Calculated properties

Calculations on a shorted capacitor of wurtzite GaN (0001) between NiAl(110) electrodes (8 cation planes thick, CsCl-type NiAl strained to fit the film, abrupt single-domain model, planes counted from the interface that the polarization points away from) with r2SCAN+rVV10 (remark: not checked against measurements) yield a polar cation–anion off-centring along the film normal in cation layer 1 of 0.67 Å, a polar cation–anion off-centring along the film normal in cation layer 2 of 0.65 Å, a polar cation–anion off-centring along the film normal in cation layer 3 of 0.65 Å, a polar cation–anion off-centring along the film normal in cation layer 4 of 0.65 Å, a polar cation–anion off-centring along the film normal in cation layer 5 of 0.65 Å and a polar cation–anion off-centring along the film normal in cation layer 6 of 0.65 Å.
With r2SCAN+rVV10, we obtain for a short-circuited SrMoO₃/KNbO₃/SrMoO₃ (001) capacitor with a tetragonal P4mm film and MoO₂-terminated electrodes (17 cation planes thick, ending in KO, cubic perovskite SrMoO3 strained to fit the film, abrupt single-domain model, planes counted from the interface that the polarization points away from) (remark: not checked against measurements) a polar cation–anion off-centring along the film normal in cation layer 1 of 0.10 Å, a polar cation–anion off-centring along the film normal in cation layer 2 of 0.14 Å, a polar cation–anion off-centring along the film normal in cation layer 3 of 0.09 Å, a polar cation–anion off-centring along the film normal in cation layer 4 of 0.14 Å, a polar cation–anion off-centring along the film normal in cation layer 5 of 0.09 Å and a polar cation–anion off-centring along the film normal in cation layer 6 of 0.14 Å.